Simulation summary

| Formula | Symmetry | Case | Functional | Remark | Result |
|---|---|---|---|---|---|
| aluminum nitride | P6₃mc, hexagonal | N knock-on, WZ, PKA coordinated by 4 Al, 192 atoms, 0 K, [0.45 -1 0.55 0.56] recoil, 32° to a PKA→bonded neighbor vector, impact parameter b = 1.0 Å for Al 1.6 Å downrange, single run, E_PKA = 22.6 eV | PBEsol on r2SCAN geometries | not checked against measurements | excess potential energy ΔE_pot over the pristine lattice at the trajectory's highest-energy snapshot 17.56 eV |
| reaction of H₂O₂ with Si(OH)₃(SiH₃) in water to give Si(OH)₃(OOH) and SiH₄ | - | 1 M undissociated species in pure water, implicit solvent only | r2SCAN-D4/SMD//B3LYP-D4 | checked against only a few measurements | change in Gibbs energy on reaction at 25 °C -102.7 kJ mol⁻¹ |
| gaseous BH(OiPr) | - | name: hydrido(isopropoxo)boron | binary-encounter-Bethe (BEB) theory on Hartree-Fock orbitals with an ωB97M-V threshold | not checked against measurements | total ionisation cross section σ_ion for 50 eV electrons 10.5 Å²; total ionisation cross section σ_ion for 70 eV electrons 11.3 Å²; total ionisation cross section σ_ion for 100 eV electrons 11.1 Å²; total ionisation cross section σ_ion for 200 eV electrons 8.94 Å²; total ionisation cross section σ_ion for 500 eV electrons 5.30 Å²; total ionisation cross section σ_ion for 1000 eV electrons 3.23 Å² |
| amorphous indium gallium zinc oxide with an atomic ratio of In:Ga:Zn = 10:1:1 | - | O atom (bonded to 2 In and 1 Ga; 3.53 Å from the defect) at interstitial H (charge -1; as a hydroxyl; nearest metals Zn at 2.5 Å, In at 2.6 Å, In at 2.6 Å, In at 3.0 Å and In at 3.3 Å) | r2SCAN | not checked against measurements; a learned potential made the glass; it may ionize in a larger cell; metals trap two of the electrons, and in HSE06 such forms are almost never as stable as charge +1; without the cell's charged background, about 0.2 eV higher per unit of positive charge; with the core hole its sign may differ | initial-state O 1s core-level binding energy shift relative to the O average in the defect-free film 0.01 eV; change in the atom's initial-state O 1s binding energy on introducing the defect 0.11 eV |
| S_ad on the (100) face of Ir | - | lowest-energy site at a coverage of 1.7 S/nm² | RPBE on rescaled rev-vdW-DF2 geometries | the same calculation in rev-vdW-DF2 missed its lab check on pure metals; the real surface reconstructs, unlike this one | formation energy of adsorbed S from H₂S(g) with H₂(g) as by-product (negative means exothermic) -2.29 eV |
| rutile MgF2 | P42/mnm | Li on Mg's site | r2SCAN | - | no. of unpaired electrons for defect charge 0 1; no. of unpaired electrons for defect charge -1 0.0 |
| gas-phase reaction TaF4(OtBu) → TaF4 + OtBu | - | - | CCSD(T)//PBE0-D3(BJ) | not checked against measurements | bond strength as the dissociation enthalpy at T = 298 K 473.3 kJ mol⁻¹ |
| HfO₂/Ge(001) stack | - | O atom (bonded to 3 Hf at 1.98 to 2.15 Å; 6.2 Å into the amorphous HfO2 from the interface) in a stack | HSE06 ΔSCF | atoms' shifts narrowly missed their lab check; one small model of the interface | O 1s core-electron binding energy shift (ΔCEBE), with the a-HfO₂ interior average set to zero -0.04 eV |
| gas-phase reaction Hf(CH3O)3Cp + cyclo[OSiH2OSiH2OSiH2] → Hf(OSiH2OSiH2OSiH2(cyclo[CHCHCHCHCH]))(CH3O)3 | - | second reactant: a molecular model of a siloxane ring of three Si; surface modeled: silica | ωB97X-D3(BJ) | - | singlet TS entropy relative to isolated reactants (T = 298 K, p = 1 bar) -203.6 J/(mol K); zero-point energy correction to the activation enthalpy from separated reactants (singlet pathway) 2.2 kJ mol⁻¹ |
| atomic O adsorbed on bare tetragonal SrTiO3(001), SrO-ended | - | coverage 0.83 per nm² | rev-vdW-DF2//r2SCAN+rVV10 | not checked against measurements; the real surface's reconstruction is left out | adsorbate binding energy Eb (more negative = stronger binding) -3.33 eV; adsorption energy referenced to half a gas-phase O₂ molecule -0.25 eV |
| gaseous ZnCl2(py) | - | name: dichloro(pyridine)zinc | binary-encounter-Bethe (BEB) theory on Hartree-Fock orbitals with an ωB97M-V threshold | not checked against measurements | total ionisation cross section σ_ion for 12 eV electrons 0.456 Å²; total ionisation cross section σ_ion for 15 eV electrons 2.81 Å²; total ionisation cross section σ_ion for 20 eV electrons 6.86 Å²; total ionisation cross section σ_ion for 30 eV electrons 13.0 Å²; total ionisation cross section σ_ion for 50 eV electrons 18.4 Å²; total ionisation cross section σ_ion for 70 eV electrons 19.8 Å² |
| Zn and Hf co-doped wurtzite GaN (16.7% and 16.7% of cation sites, respectively) | - | unstressed, disorder represented by a single Ga₃₂Zn₈Hf₈N₄₈ quasirandom cell | LDA | not checked against measurements | stiffened longitudinal acoustic velocity along c 6.44 km/s |
| the gas-phase dissociative ionization e⁻ + MoCl5(OH) → MoCl4(OH) + Cl⁺ + 2 e⁻ | - | - | ωB97M-V//ωB97X-D3(BJ) | not checked against measurements | thermochemical threshold at 0 K 13.97 eV |
| amorphous In-Zn-O with In:Zn = 1:1 | - | In atom (bonded to 5 O; 2.83 Å from the defect) at interstitial H (charge -1; as H on metal; nearest metals Zn at 1.7 Å, Zn at 1.8 Å, In at 2.8 Å, Zn at 2.9 Å and Zn at 3.1 Å) | r2SCAN | not checked against measurements; a learned potential made the glass; usually not the lowest form at this charge; without the cell's charged background, about 0.2 eV higher per unit of positive charge; with the core hole its sign may differ | initial-state In 1s core-level binding energy shift relative to the In average in the defect-free film 0.02 eV; change in the atom's initial-state In 1s binding energy on introducing the defect -0.02 eV |
| fourth transition state in the aqueous cleavage of the Si-N bond of Si(NH2)2(OH)-NHSiH3 (a cluster model of silicon nitride) by acid hydrolysis with H3O⁺ | - | 3 further explicit waters, etchant at 1 mol/L, associative path; at this point: 2 H transfers | B3LYP-D4/C-PCM | - | Si-N bond distance (bond to the leaving group) 1.887 angstrom; magnitude of the imaginary frequency ν‡ 1327 cm⁻¹ |
| quartz-type germania | - | complex of an O monovacancy and an interstitial H atom (V_O–Hᵢ), ground-state configuration in each charge state | HSE06 | not checked against measurements | relaxation volume of the defect with charge -1, electron chemical potential at the VBM -13.0 Å³; charge-state -1 relaxation volume, Fermi level pinned to the conduction band edge -22.0 Å³; slope of defect formation energy vs. (001) biaxial tensile strain, charge state -1, Fermi level at VBM 21 meV/%; rate of change of the formation energy with uniaxial-stress tensile strain along [100], q = -1, Fermi energy at the valence band edge, lowest value over orientations -9 meV/%; maximum strain derivative of the defect formation energy over orientations, uniaxial tension along [100], charge state -1, Fermi level at the VBM 17 meV/% |
| clean Si(111)-2×2 with adatoms | - | band of the antisymmetric B-H stretch of BH2 bonded to Si (one mode per cell) at the reacting site after the step BH3(g) → BH2* + H* (at an adatom and the nearest rest atom (bare Si and bare Si)), computational cell 1.5 nm² in area | r2SCAN+rVV10 | the product may have lower forms | d_avg of the bonds involved in the stretching mode 1.195 angstrom; longitudinal Cartesian force constant between the bonded atoms 22.0 eV/Å² |
| clean (100) surface of TiN | - | tricarbonyl(trimethylenemethane)ruthenium adsorbed on a full inhibitor layer of pyrrole (bound by pyrrole → C4H4N* + ½ H2; 3.9 per nm²), less one molecule per cell,, 1.78 nm² of surface per supercell | r2SCAN+rVV10 | not checked against measurements; the inhibitors move aside, over an unknown barrier | molecular adsorption energy, E(surface + molecule) − E(surface) − E(molecule) -1.18 eV |
| the gas-phase ligand exchange BCl3 + SiH2Cl2 → BHCl2 + SiHCl3 | - | - | transition-state theory with Eckart tunneling on ωB97M-V//ωB97X-D3(BJ) | not checked against measurements | log₁₀[k∞(100 °C)/(cm³ molec⁻¹ s⁻¹)] -28.1; log₁₀[k∞(200 °C)/(cm³ molec⁻¹ s⁻¹)] -25.3; log₁₀[k∞(300 °C)/(cm³ molec⁻¹ s⁻¹)] -23.4; log₁₀[k∞(400 °C)/(cm³ molec⁻¹ s⁻¹)] -22.0 |
| (221) symmetric tilt boundary about the [1-10] axis in β-phase Sn | - | - | r2SCAN | r2SCAN puts another bulk phase lower; the boundary is a wide layer | minimum Sn-Sn distance 2.91 angstrom |
| solid Cu2(C7H12N3)2 (C7H12N3 has SMILES C1CN=C2[N-]CCCN2C1) | - | molecular crystal, space group P21/c, 2 formula units per primitive cell | r2SCAN+rVV10//rev-vdW-DF2 | the same calculation in rev-vdW-DF2 missed its lab check on differences between like compounds; melting and decomposition are ignored; a very soft mode may overstate the entropy and pressure | log10(p_vap/Pa) at 25 °C -15.0; log10(p_vap/Pa) at 250 °C -1.1; log10(p_vap/Pa) at 300 °C 0.5; log10(p_vap/Pa) at 350 °C 1.8; temperature giving 1 Torr saturation vapor pressure over the solid 638 K |
| C | Fd-3m | Sn on C's site at the perfect 60° dislocation, Burgers vector 1/2⟨110⟩, line along ⟨110⟩, glide plane (111), core structure: glide set, with a 5/7 ring and its core atoms paired along the line, one defect per 10.1 Å of line | HSE06 on r2SCAN geometries | the same calculation in r2SCAN missed its lab check in Si | binding energy to the dislocation in charge state 0 (positive = attractive) 7.76 eV |
| Cu₂O(100) with 5.6×10¹⁴ cm⁻² bridging OH (copper native oxide model) | - | HfCl4 adsorbed on a full inhibitor layer of ethanol (bound by EtOH + OH* → C2H5O* + H2O; 5.6 per nm²), 1.43 nm² of surface per supercell | HSE06-D3(BJ)//r2SCAN+rVV10 | not checked against measurements | molecular adsorption energy, E(surface + molecule) − E(surface) − E(molecule) -0.45 eV |
| amorphous Ga-Zn-O with Ga:Zn = 1:2 | - | Zn atom (with a share of the trapped electrons; neighbours O at 1.95, 1.99 and 2.17 Å; nearest metal Zn at 2.49 Å; 1.84 Å from the defect) at an O vacancy (charge 0; the missing O was bonded to 4 Zn; nearest metals Zn at 1.5 Å, Zn at 1.5 Å, Zn at 1.8 Å, Ga at 2.9 Å and Zn at 3.0 Å) | r2SCAN | not checked against measurements; a learned potential made the glass; with the core hole its sign may differ | initial-state Zn 1s core-level binding energy shift relative to the Zn average in the defect-free film 0.41 eV; change in the atom's initial-state Zn 1s binding energy on introducing the defect 0.58 eV |
| regular network Hf-O bond near the interface of a-InGa₃Zn₂O₈ with an a-HfO₂ overlayer | - | 1.6 Å into the amorphous HfO2 from interface 2, total charge 0, reaction: Hf-O + H2 → Hf-H + H-O | HISS | one path at one site in one model; not checked against measurements | forward activation energy 0.93 eV; activation energy for the reverse reaction, Ea,r 0.40 eV; reaction energy ΔEr (EFS − EIS) 0.53 eV |
| Σ61 (650)[001] symmetric tilt grain boundary in fcc Cu | - | - | r2SCAN | a lower structure may exist; may depend on the cell's size | largest interstitial site radius, taken to the nearest atomic centre rather than the atom's surface 2.02 angstrom |
| bare NiAl (110) substrate | - | surface Al atom (bonded to 6 Ni and 4 Al, and to O of the adsorbate; 0.1 Å above the adsorbate-free surface's top heavy atom; one of 2 alike) beside intact adsorbed SO2, adsorbed at a surface density of 1.08 × 10¹⁴ per cm² | r2SCAN+rVV10 | - | min. Al-Ni bond distance 2.45 angstrom; longest Al–Ni bond length 2.69 angstrom; min. Al-Al bond distance 2.91 angstrom; longest Al–Al bond 2.97 angstrom; Al–O(ads) bond length 1.83 angstrom |
| Zr-substituted perovskite CaTiO₃ (5 Zr on Ti sites per 8 formula units) | - | single stress-free SQS, space group P1, pseudocubic axes a ≤ b ≤ c, single-domain response at 0 K and constant strain | LDA | the same calculation in r2SCAN+rVV10 missed its lab check; the cell is polar, so this may be a frozen ferroelectric's response; r2SCAN+rVV10 overestimates undoped CaTiO3's permittivity | minimum principal static relative permittivity 34.4; middle eigenvalue of ε_static 41.5; highest principal value of the static permittivity tensor 54.6 |
| Sn(NMe2)4 adsorbed on bare Si0.5Ge0.5(100), with buckled dimers (p(2×2)) | - | coverage 0.82 per nm², intact | rev-vdW-DF2//r2SCAN+rVV10 | the same calculation in r2SCAN+rVV10 missed its lab check; one random arrangement of the alloy; at best metastable, as a reacted form is lower in r2SCAN+rVV10 | adsorbate binding energy Eb (more negative = stronger binding) -1.65 eV |
| BHBr₂(a) → BHBr(a) + Br(a) on the W(110) facet | - | - | optB88-vdW//rev-vdW-DF2 | not checked against measurements | reaction energy for separately adsorbed reactants and products -1.05 eV |
| gas-phase reaction CH3C(O)OH + cyclo[CH2SiH2CH2SiH2] → CH3SiH2CH2SiH2OC(CH3)O | - | second reactant: a molecular model of a carbosilane ring of two Si; surface modeled: a low-k organosilicate | r2SCAN-D4//ωB97X-D3(BJ) | not checked against measurements | 298 K activation enthalpy for the singlet channel measured from the separated-reactant asymptote 78.8 kJ mol⁻¹ |
| protonolysis reaction PtCl₂(CO)₂ + CH₃CH(CH₃)OH → Pt(CH₃CH(CH₃)O)Cl(CO)₂ + HCl in the gas phase | - | - | PBE0-D3(BJ)//ωB97X-D3(BJ) | the same calculation in ωB97M-V missed its lab check on activation energies | singlet TS enthalpy at 298 K with respect to the isolated reactants (step 2 of 2) 74.0 kJ mol⁻¹ |